Simulation summary

Nb3W3Mo2 (Cmm2), +3% uniaxial strain along [100], other dimensions held by PBEsol → density of states within about 0.2 eV of the Fermi level 0.596 states/eV per atom, energy relative to the unstrained cell 18.41 meV/atom, uniaxial stress, positive in tension 11.77 GPa
tetragonal intermetallic NbIrCo6 (P4/mmm) by PBEsol → volume 11.4 Å³ per atom
trigonal ordered Sn0.5Si0.5O2 (P312) by SCAN+rVV10 → mean electron effective mass 0.61 electron masses
InAl2N2As (P3m1) by PET-OMAD-S (machine-learned potential) → volume 15.8 Å³ per atom
tetragonal Rb2GeBr2I2 (I4/mmm) by PBEsol → volume 38.1 Å³ per atom
MoFeIr2 (Pmmm), on the lattice of CrFeIr2 by r²SCAN → Poisson's ratio (Hill average) 0.288, longitudinal speed of sound in a polycrystal 5.926 km/s, transverse speed of sound in a polycrystal 3.232 km/s, elastic Debye temperature 451.3 K
CoPd4Zn (P4/mmm) by PBEsol → density of states within about 0.2 eV of the Fermi level 0.773 states/eV per atom, spin polarisation near the Fermi level -53.76 %, largest spin moment on one atom 2.033 μB, orbital moment of the most magnetic element 0.104 μB
monoclinic ordered CBr0.5I0.5 (C2/c) by SevenNet-l3i5+D3(BJ) (machine-learned potential) → formation energy 0.14 eV per atom
CaMnWO6 (P312) by MACE-MPA-0 (machine-learned potential) → bulk modulus 101 GPa
monoclinic Hf3PtS4Te4 (P2/m), +2% biaxial strain parallel to (100) by rev-vdW-DF2 → density of states within about 0.4 eV of the Fermi level 0.315 states/eV per atom, energy relative to the unstrained cell 6.320 meV/atom, mean in-plane stress, positive in tension 1.974 GPa
rhombohedral H4GeNI3 (R3) by SevenNet-0+D3(BJ) (machine-learned potential) (remark: doubtful: it relaxed to a cell whose proportions differ from the given one's by over 8%) → formation energy -0.62 eV per atom
cubic intermetallic V3Mo5 (Im-3m) by SevenNet-l3i5 (machine-learned potential) → lowest optical phonon at the zone centre (negative if imaginary) 106.0 cm⁻¹